DFT results

the surface reaction CH₂CC* → CHCC* + H* over θ-CuAl₂(101) (Al/Cu termination) was studied in harmonic transition-state theory on rev-vdW-DF2 (remark: this method missed its lab check on barriers; the surface itself rearranges; the barrier may be far too high, as the path may not begin at the reactant's lowest pose), where its lg(k_fwd/s⁻¹) at 200 °C equals -0.3, its lg(k_fwd/s⁻¹) at 300 °C equals 2.2, its lg(k_fwd/s⁻¹) at 400 °C equals 3.9 and its log10(k_rev/s⁻¹) at 300 °C, per site at unit coverages equals 4.1.

the reaction Ru(Me-amd)2(CO)2* → Ru(Me-amd)2(CO)* + CO* on Al-terminated RuAl(100) precovered with 13.6 H per nm² (1.61 nm² cell, Me-amd: N,N'-dimethylacetamidinate) was studied in harmonic transition-state theory on RPBE//rev-vdW-DF2 (remark: the barrier may be far too high, as the path may not begin at the reactant's lowest pose; the saddle is mainly another motion than the bond's breaking; may be too fast, as any rise to the separated fragments isn't counted), where its lg(k_fwd/s⁻¹) at 200 °C equals -4.1, its lg(k_fwd/s⁻¹) at 300 °C equals -1.2, its lg(k_fwd/s⁻¹) at 400 °C equals 0.9 and its log₁₀ of the reaction probability per gas-surface collision at 300 °C, without blocking by the layer equals -16.5.

the NiSi(010) surface step SiHCH₃(ad) → SiCH₃(ad) + H(ad) (Ni/Si-terminated, cell edges b < a < c) was studied in harmonic transition-state theory on r2SCAN+rVV10//rev-vdW-DF2 (remark: the same calculation in rev-vdW-DF2 missed its lab check on barriers; no saddle was found on the path), where its lg(k_fwd/s⁻¹) at 200 °C equals 11.7, its lg(k_fwd/s⁻¹) at 300 °C equals 12.0, its lg(k_fwd/s⁻¹) at 400 °C equals 12.3 and its log10(k_rev/s⁻¹) at 300 °C, per site at unit coverages equals 10.2.

Within harmonic transition-state theory on RPBE//rev-vdW-DF2, the fragmentation of surface-bound Mo(NH₃)Br into surface-bound MoBr and NH₃ on the (001) face of beta-Mo₂N terminated by molybdenum and nitrogen is found to have a lg(k_fwd/s⁻¹) at 200 °C of 7.5, a lg(k_fwd/s⁻¹) at 300 °C of 8.4 and a lg(k_fwd/s⁻¹) at 400 °C of 9.0.

Within harmonic transition-state theory on RPBE//rev-vdW-DF2, MoO₂I₂* → MoOI₂* + O* on Mo(110) precovered with 5.3 I/nm² (cell cross-section 1.12 nm^2) (remark: the layer rearranges into a higher form than its reference, and a lower one may exist; the barrier may be too high, as the path starts above the reactants' lowest state; may be too fast, as any rise to the separated fragments isn't counted) is found to have a lg(k_fwd/s⁻¹) at 200 °C of 2.1, a lg(k_fwd/s⁻¹) at 300 °C of 3.9 and a lg(k_fwd/s⁻¹) at 400 °C of 5.3.

the reaction Ru(EtCp)(dmpd)* + O* → Ru(EtCp)* + CH3C(CH2)CHC(CH3)CH2O* on Ru(0001) precovered with 5.0 O per nm² (1.59 nm² cell, dmpd: 2,4-dimethylpentadienyl) was studied in harmonic transition-state theory on rev-vdW-DF2 (remark: this method missed its lab check on clean surfaces' barriers; the path may rise further; only an estimate, as no saddle converged; may be too fast, as any rise to the separated fragments isn't counted), where its log₁₀(k_1/s⁻¹), forward step, per site with θ = 1 for each adsorbed reactant, T = 200 °C equals -16.8, its log₁₀(k_1/s⁻¹), forward step, per site with θ = 1 for each adsorbed reactant, T = 300 °C equals -11.6 and its log₁₀(k_1/s⁻¹), forward step, per site with θ = 1 for each adsorbed reactant, T = 400 °C equals -7.9.

Within harmonic transition-state theory on RPBE//rev-vdW-DF2, the conversion of adsorbed N₂H₄ to adsorbed NH₂NH plus adsorbed hydrogen on Rh(111) covered beforehand by 1.3 hfac per nm² (1.57 nm² cell, hfac: hexafluoroacetylacetonate) is found to have a lg(k_fwd/s⁻¹) at 200 °C of 3.2, a lg(k_fwd/s⁻¹) at 300 °C of 4.9, a lg(k_fwd/s⁻¹) at 400 °C of 6.2 and a log10(k_rev/s⁻¹) at 300 °C, per site at unit coverages of 2.6.

the CHCHCHCHCHCH* + O* → CHCHCHCHCCH* + OH* step on the (110) surface of W was studied in harmonic transition-state theory on r2SCAN+rVV10//rev-vdW-DF2 (remark: the same calculation in rev-vdW-DF2 missed its lab check on barriers), where its log₁₀(k_1/s⁻¹), forward step, per site with θ = 1 for each adsorbed reactant, T = 200 °C equals -3.4, its log₁₀(k_1/s⁻¹), forward step, per site with θ = 1 for each adsorbed reactant, T = 300 °C equals -0.5, its log₁₀(k_1/s⁻¹), forward step, per site with θ = 1 for each adsorbed reactant, T = 400 °C equals 1.5 and its log10(k_rev/s⁻¹) at 300 °C, per site at unit coverages equals 2.3.

the reaction SiH3N(CH3)2* → N(CH3)2* + SiH3* on Ni-terminated δ-Ni2Si(100) (axes b < a < c) precovered with 22.9 Ni per nm² (cell cross-section 1.05 nm^2) was studied in harmonic transition-state theory on r2SCAN+rVV10//rev-vdW-DF2 (remark: the same calculation in rev-vdW-DF2 missed its lab check on clean surfaces' barriers; may include the slab's own magnetism; a pose with a barely broken bond is lower; an adsorbed state may be short-lived; it may split as it lands; may be too fast, as any rise to the separated fragments isn't counted), where its lg(k_fwd/s⁻¹) at 200 °C equals -0.2, its lg(k_fwd/s⁻¹) at 300 °C equals 2.0 and its lg(k_fwd/s⁻¹) at 400 °C equals 3.6.

the reaction Si2H6* → SiH3SiH2* + H* on Si-terminated Mo3Si(110) precovered with 8.9 Si per nm² (1.35 nm² cell) was studied in harmonic transition-state theory on optB88-vdW//rev-vdW-DF2 (remark: the same calculation in rev-vdW-DF2 missed its lab check on clean surfaces' barriers), where its lg(k_fwd/s⁻¹) at 200 °C equals 5.7, its lg(k_fwd/s⁻¹) at 300 °C equals 6.7, its lg(k_fwd/s⁻¹) at 400 °C equals 7.5, its log10(k_rev/s⁻¹) at 300 °C, per site at unit coverages equals 0.4 and its log10 of the probability of reaction per surface impingement from the gas at 300 °C equals -3.6.

the surface reaction CH₃OH_ads → CH₃_ads + OH_ads on Ir(111) with an O precoverage of 9.7 × 10¹⁴ atoms/cm² (cell cross-section 1.03 nm^2) was studied in harmonic transition-state theory on optB88-vdW//rev-vdW-DF2 (remark: the same calculation in rev-vdW-DF2 missed its lab check on clean surfaces' barriers; the layer rearranges into a higher form than its reference, and a lower one may exist; the barrier may be too high, as the path starts above the reactants' lowest state; the search may have missed a lower arrangement of the layer), where its lg(k_fwd/s⁻¹) at 200 °C equals -10.2, its lg(k_fwd/s⁻¹) at 300 °C equals -6.1, its lg(k_fwd/s⁻¹) at 400 °C equals -3.2 and its log10(k_rev/s⁻¹) at 300 °C, per site at unit coverages equals -0.7.

Within harmonic transition-state theory on r2SCAN+rVV10//rev-vdW-DF2, Cl transfer from adsorbed SiClI to the Mo/Si-terminated tetragonal MoSi₂(110) surface to give SiI* and Cl* (remark: the same calculation in rev-vdW-DF2 missed its lab check on barriers) is found to have a lg(k_fwd/s⁻¹) at 200 °C of 8.3, a lg(k_fwd/s⁻¹) at 300 °C of 9.1, a lg(k_fwd/s⁻¹) at 400 °C of 9.6 and a log10(k_rev/s⁻¹) at 300 °C, per site at unit coverages of 6.6.